Computed values

## trigonal Zr2S3Te (P3m1)
rVV10 results
C33: 42.77 GPa
C44: 9.54 GPa
Poisson's ratio ν_H in the Hill approximation: 0.254

## trigonal CsKCd2P2 (P-3m1)
PET-OMat-S (machine-learned potential) results
E_f: -0.34 eV per atom

## hexagonal KScTe2 (P63/mmc)
BEEF-vdW results
lowest optical phonon frequency at Γ (imaginary shown as negative): 29.63 cm⁻¹

## rhombohedral MgIn2PbCl6 (R3)
TASK results
remark: doubtful
hole conductivity effective mass (directional harmonic mean): 5.791 m_e

## trigonal Fr6Te2SeS (P3)
hybrid DFT (HSE06) results
E_f: -1.03 eV per atom

## Ta3Pd (Cmmm)
EAM (force field) results
remark: doubtful: it relaxed to a cell whose proportions differ from the given one's by over 8%
lowest optical phonon frequency at Γ (imaginary shown as negative): 41.37 cm⁻¹

## SnSiO4 (I-4)
hybrid DFT (HSE06) results
average volume per atom: 18.4 A^3/atom

## tetragonal MnAlSn (I4mm)
PET-OMat-S (machine-learned potential) results
remark: without LO-TO splitting
top zone-centre optical mode: 345 cm⁻¹

## tetragonal CaAgAsO4 (I-4)
DFT-PBEsol results
lowest optical phonon frequency at Γ (imaginary shown as negative): 49.44 cm⁻¹
average high-frequency dielectric constant: 3.101
mean long-wavelength refractive index: 1.761

## orthorhombic Hf2AlN (Immm)
hybrid DFT (HSE06) results
bulk modulus B: 159 GPa

## monoclinic Mg2SnHg3Se3Te3 (Cm)
PET-MAD-S 1.6 (machine-learned potential) results
G_H: 9.40 GPa
VRH-averaged elastic modulus E: 25.74 GPa
Poisson's ratio ν_H in the Hill approximation: 0.369
longitudinal wave velocity of the polycrystalline aggregate: 2.752 km/s
shear sound speed (polycrystalline): 1.255 km/s
θ_D from the mean sound velocity: 132.4 K

## tetragonal MgFePt2 (P4/mmm)
hybrid DFT (HSE06) results
E_f: -0.74 eV per atom

## monoclinic Li2PbBr4 (C2/m)
rev-vdW-DF2 results
hole conductivity effective mass (directional harmonic mean): 0.805 m_e

## hexagonal W3Te4 (P63/m), -3% uniaxial strain along [1-100]
DFT (r2SCAN) results
average volume per atom: 24.2 A^3/atom

## rhombohedral In3Al2AsSb4 (R3m)
BEEF-vdW results
remark: without LO-TO splitting
top zone-centre optical mode: 334 cm⁻¹

## rock-salt MgO, +1.6% uniaxial strain along [110]
PBE0 results
computed smallest direct gap: 7.055 eV
observed: unstrained MgO (Fm-3m): band gap 7.8 eV (direct)

## PdPtSn4 (P4/mmm)
MACE-MPA-0 (machine-learned potential) results
remark: without LO-TO splitting
top zone-centre optical mode: 145 cm⁻¹

## Mg3Zn3GeSe8 (C2/m)
DFT-PBEsol results
lowest optical phonon frequency at Γ (imaginary shown as negative): -80.78 cm⁻¹

## 4H-ZnS, +1% uniaxial strain along [11-20]
DFT (r2SCAN) results
ΔE vs. the undeformed cell: 0.588 meV per atom
stress along the uniaxial loading direction (positive for tension): 0.954 GPa

## NiAs-type NbS (P63/mmc)
DFT (r2SCAN) results
remark: without LO-TO splitting
top zone-centre optical mode: 379 cm⁻¹

## trigonal SrSc2TiO6 (P-3m1)
DFT-PBEsol results
C33: 250.8 GPa
C44: 40.48 GPa
Poisson's ratio ν_H in the Hill approximation: 0.377
longitudinal wave velocity of the polycrystalline aggregate: 7.019 km/s
shear sound speed (polycrystalline): 3.121 km/s
θ_D from the mean sound velocity: 447.6 K

## monoclinic Cd3Zn2Se4Te (Cm)
hybrid DFT (HSE06) results
remark: without LO-TO splitting
top zone-centre optical mode: 209 cm⁻¹

## monoclinic Rb2SnF2Cl4 (C2/m)
DFT (r2SCAN) results
E_f: -2.15 eV per atom

## FeSi2 (P4/mmm), -2% uniaxial strain along [001]
DFT (r2SCAN) results
remark: without LO-TO splitting
top zone-centre optical mode: 596 cm⁻¹

## orthorhombic Mg3SeO2 (Cmc21)
DFT-PBEsol results
hole conductivity effective mass (directional harmonic mean): 1.712 m_e
G_H: 34.78 GPa
VRH-averaged elastic modulus E: 92.51 GPa
highest Γ-point phonon frequency of the simulation cell: 543.5 cm⁻¹
Poisson's ratio ν_H in the Hill approximation: 0.330
longitudinal wave velocity of the polycrystalline aggregate: 6.396 km/s

## rhombohedral BaMgTl2Cl6 (R-3), on the lattice of SrMgTl2Cl6
GAM results
remark: without LO-TO splitting
top zone-centre optical mode: 264 cm⁻¹

## orthorhombic Cs2ZnSn (Cmcm)
DFT (r2SCAN) results
E_f: -0.26 eV per atom

## monoclinic WN (Cm)
revTPSS results
computed band gap: 0.00 eV

## cubic CaF2 (Fm-3m)
DFT (LDA) results
computed band gap: 7.02 eV
observed: band gap 12.0 eV (approximate value)

## orthorhombic Y2Ir2In (Immm), +3% biaxial strain in the (100) plane
MS-PBEl results
density of states N(E) averaged over approximately E_F ± 0.2 eV: 0.698 states/eV per atom
ΔE vs. the undeformed cell: 16.91 meV per atom
average of the two in-plane principal stresses (tension taken as positive): 3.916 GPa

## monoclinic LiGaSTe (Cc)
DFT (LDA) results
E_f: -0.84 eV per atom

## tetragonal Ga4NAs2Sb (I-42m), at 1 GPa
TASK results
computed smallest direct gap: 1.021 eV